Computed values

We ran hybrid DFT (HSE06) on Ta4WC5 (I4/mmm) (remark: doubtful: it includes the strain energy of another functional's geometry) and found that its formation energy from the elements is -0.53 eV atom⁻¹.
We ran PET-OMat-S+D3(BJ) (machine-learned potential) on InGaTe3 (Cc, No. 9) and found that its formation energy from the elements is -0.27 eV atom⁻¹.
When Co8Al3Si5 (P1, No. 1) is calculated with DFT (PBEsol), the formation energy from the elements is -0.65 eV atom⁻¹.
We ran DFT (r2SCAN) on La4MnOSe6 (P6_3mc, No. 186) and found that its formation energy from the elements is -2.35 eV atom⁻¹.
We ran DFT (r2SCAN) on Mn2CoO6 (C2/m, No. 12) (remark: not the ground state; doubtful: it includes the strain energy of another functional's geometry) and found that its formation energy from the elements is -1.62 eV atom⁻¹.
When Fe3Co2Ga (C2/m) is calculated with AM05 (remark: doubtful: it includes the strain energy of another functional's geometry), the formation energy from the elements is -0.07 eV atom⁻¹.
We ran MACE-MPA-0 (machine-learned potential) on CsRbPdH2 (Cmcm, No. 63) and found that its formation energy from the elements is -0.25 eV atom⁻¹.
When Tl4Cr2F2ICl5 (C2/m) is calculated with DFT (r2SCAN), the formation energy from the elements is -1.48 eV atom⁻¹.
When BaVF6 (R-3, No. 148) is calculated with DFT (r2SCAN), the formation energy from the elements is -3.64 eV atom⁻¹.
We ran PBEsol+D3 on chalcopyrite AgAlS2 (I-42d) and found that its formation energy from the elements is -0.86 eV atom⁻¹.
When Rh2Ir3Pt3 (C222, No. 21) is calculated with hybrid DFT (HSE06), the formation energy from the elements is 0.02 eV atom⁻¹.
When MgZr3Ir2NiGa2 (Amm2, No. 38) is calculated with DFT (r2SCAN), the formation energy from the elements is -0.75 eV atom⁻¹.
When W8Ru6CoNi (Cmmm, No. 65) is calculated with DFT (r2SCAN), the formation energy from the elements is 0.09 eV atom⁻¹.
We ran hybrid DFT (HSE06) on manganese tetraboride (MnB4) (Pnnm, No. 58) and found that its formation energy from the elements is -0.01 eV atom⁻¹.
When cesium hexafluoroaurate(V) (CsAuF6) (R-3m, No. 166) is calculated with hybrid DFT (HSE06), the formation energy from the elements is -1.55 eV atom⁻¹.
We ran BLYP+D3 on LaCu2InO4 (P-3m1, No. 164) (remark: doubtful: it includes the strain energy of another functional's geometry) and found that its formation energy from the elements is -1.72 eV atom⁻¹.
We ran DFT (PBEsol) on TaNbAs2Se2 (C2/c) and found that its formation energy from the elements is -0.62 eV atom⁻¹.
We ran DFT (r2SCAN) on Ba2CaLaTe4 (P2/m, No. 10) and found that its formation energy from the elements is -1.97 eV atom⁻¹.
When Ba4NaAgLi2Te4F4 (I-42m) is calculated with DFT (PBEsol), the formation energy from the elements is -2.21 eV atom⁻¹.
When TiSnS4 (Imma) is calculated with revTPSS (remark: doubtful: it includes the strain energy of another functional's geometry), the formation energy from the elements is -0.83 eV atom⁻¹.
When Nb2VS6 (Cm, No. 8) is calculated with r2SCAN+rVV10 (remark: doubtful: it includes the strain energy of another functional's geometry), the formation energy from the elements is -1.24 eV atom⁻¹.
We ran PET-OMAD-S (machine-learned potential) on Sc2Ag2Ti2Se5S3 (Cm, No. 8) and found that its formation energy from the elements is -1.16 eV atom⁻¹.
We ran SCAN+rVV10 on Ba2Sr2PbGeS8 (Pm) (remark: doubtful: it includes the strain energy of another functional's geometry) and found that its formation energy from the elements is -1.60 eV atom⁻¹.
We ran PET-OMat-S (machine-learned potential) on Y3Au2Ge4 (C2/m, No. 12) and found that its formation energy from the elements is -0.75 eV atom⁻¹.